| compound | space group | method | result |
|---|---|---|---|
| intermetallic ZrInAl | No. 141 | r²SCAN | avg. Bader vol. (Zr) 17.3 Å³; avg. Bader vol. (In) 24.3 Å³; avg. Bader vol. (Al) 18.2 Å³ |
| Sc2Ba9Si6O24 | No. 148 | r2SCAN shifted to the HSE06 gap | photon energy hν at the 1 per micron onset of direct absorption 6.46 eV; calculated absorption onset relative to the band gap 0.25 eV; photon energy hν at the 10 per micron onset of direct absorption 6.62 eV; 589 nm absorption coefficient due to k-conserving transitions 0.00 per μm; ideal solar conversion efficiency of a 0.5 micron thick PV cell without phonon-assisted absorption 0.0 % |
| La2Co3CuAs4 (lanthanum cobalt copper arsenide) | No. 115 | r²SCAN | free-carrier plasma frequency 3.30 eV; Fermi-surface rms average of v_F 4.69 ×10⁵ m/s; product of electrical resistivity ρ and carrier mean free path λ 22.2 ×10⁻¹⁶ Ω m²; ħω_p,min 1.52 eV; largest principal plasma frequency 3.90 eV; ρ_0λ along the best axis 15.9 ×10⁻¹⁶ Ω m² |
| Cs2BaP2O6 | R-3m | r²SCAN | density-of-states mass of conduction electrons 0.57 mₑ; conduction band effective density of states N_c at 300 K 1.1e+19 cm^-3; energy distance from the lowest conduction band to the next 0.52 eV; effective mass of a hole (m*_h) 2.1 mₑ; m_dh* 3.3 mₑ; effective density of states for holes at T = 300 K 1.5e+20 cm^-3 |
| Ta2GeC | R3m | r²SCAN | absorption cross section per unit volume of a small sphere in water from 400 to 700 nm 13 μm²/μm³; absorption cross section per unit volume of a small sphere in water from 700 to 1350 nm 4.8 μm²/μm³ |
| Tl2Cu2GeTe4 | Fmm2 | r2SCAN+rVV10 | Bader partial charge averaged over Tl sites 0.46 e; Bader partial charge averaged over Cu sites 0.21 e; Bader partial charge averaged over Ge sites 0.42 e; Bader partial charge averaged over Te sites -0.44 e |
| CaPdP (calcium palladium phosphide) | No. 26 | r²SCAN | onset of interband transitions 0.64 eV; solar absorptance of an opaque sample 54 %; daylight transmittance of a 10 nm film 30 %; spectral width of the indefinite-permittivity range 0.00 eV; average imaginary part of the interband relative permittivity (800–2500 nm) 13 |
| Sr3ScIrO6 (strontium scandium iridium oxide) | No. 167 | HSE06 | calculated E_g^dir 3.92 eV; calculated energy gap including spin-orbit interaction 3.82 eV; calculated min. direct gap (incl. SOC) 3.82 eV |
| intermetallic Pt6Cu5Al | No. 65 | r²SCAN | DOS at the Fermi level 0.40 per eV per atom |
| Ba2Y2Zn8O13 (barium yttrium zinc oxide) | No. 8 | r²SCAN | n(O 2p) per atom summed over filled states 5.3; band center ε_2p − E_VBM of occupied O states -2.39 eV |
| SrNiO3 (strontium nickel oxide) | No. 221 | r2SCAN+U | free-carrier plasma frequency 3.59 eV; Fermi-surface rms average of v_F 3.38 ×10⁵ m/s; product of electrical resistivity ρ and carrier mean free path λ 14.7 ×10⁻¹⁶ Ω m²; degree of transport spin polarisation 100 % |
| CsPbGaF6 | P312 | HSE06 | calculated E_g^dir 6.15 eV; calculated energy gap including spin-orbit interaction 5.50 eV; calculated min. direct gap (incl. SOC) 5.78 eV |